Simulation summary

GFN1-xTB (tight binding) gives rock salt indium phosphide (Fm-3m) a bulk modulus of 100 GPa. As measured, it has a bulk modulus of 130 GPa (NaCl, high-pressure phase, extrapolated to zero pressure, ADXD).
PET-OMat-S (machine-learned potential) gives In2CeAs2 (P-3m1) an E_form of -0.40 eV atom⁻¹.
DFT-PBEsol predicts that Hf2ZrTiSe8 (I-42m) has a mass density of 6.827 g/cm^3, an average nearest-neighbour interatomic distance of 2.552 Å, a lattice parameter along the a axis of 6.412 Å, a unit-cell edge length c of 13.35 Å and an average distance from the Se site to its first coordination shell of 2.612 Å.
SevenNet-l3i5 (machine-learned potential) predicts that a 2D slab of niobium diselenide has an E_form of -0.84 eV atom⁻¹.